{"formula": "CuMoO4-III", "sg": "P-1", "case": "Zn substituting for Cu, 1 in 4", "xc": "hybrid DFT (HSE06)", "remark": "not the ground state", "calculated maximum bandgap in the neighbourhood of the Fermi energy [eV]": 2.784, "calculated E_LUMO − E_HOMO [eV]": 2.784, "total magnetic moment per cell [μB]": 3, "maximum local spin moment [μB]": 0.776}
{"formula": "rhombohedral TiBaO3", "xc": "DD-RSH-CAM", "calculated maximum bandgap in the neighbourhood of the Fermi energy [eV]": 5.261, "calculated E_LUMO − E_HOMO [eV]": 5.261, "expt.": "TiBaO3 (perovskite, P4mm): band gap 3.3 eV (approximate)"}
{"formula": "In7NP6", "sg": "Imm2, No. 44", "case": "point defect P_In× (site 4 of 4), 28 atoms per supercell", "xc": "DFT (r2SCAN)", "calculated maximum bandgap in the neighbourhood of the Fermi energy [eV]": 0.401, "calculated E_LUMO − E_HOMO [eV]": 0.401}
{"formula": "Cu2CdGeTe4", "sg": "I-42m", "case": "Mg substituting for Cd, 1 in 4", "xc": "hybrid DFT (HSE06)", "remark": "doubtful", "calculated maximum bandgap in the neighbourhood of the Fermi energy [eV]": 0.676}